Calculated properties

HSE gives boron on the gallium site in wurtzite GaN (charge +1, spin 1/2, about C3v symmetry, nucleus: Ga with 4 N at 1.95 Å, 2.96 Å from the atom with the most spin) (remark: the isotropic part lacks core polarization) a ⁶⁹Ga A-tensor eigenvalue of least magnitude of -4.83 MHz, an intermediate-magnitude principal value of the ⁶⁹Ga hyperfine tensor of -5.81 MHz and a ⁶⁹Ga A-tensor eigenvalue of largest magnitude of -5.81 MHz. HSE gives sodium on the gallium site in monoclinic Ga2O3 (charge -1, spin 1/2, on the Ga site with 6 O at a mean 2.00 Å, about C1 symmetry, nucleus: Ga with 6 O at 1.94 to 2.07 Å, 4.45 Å from the atom with the most spin) (remark: the isotropic part lacks core polarization) a ⁶⁹Ga A-tensor eigenvalue of least magnitude of -4.73 MHz, an intermediate-magnitude principal value of the ⁶⁹Ga hyperfine tensor of -6.91 MHz and a ⁶⁹Ga A-tensor eigenvalue of largest magnitude of -7.16 MHz.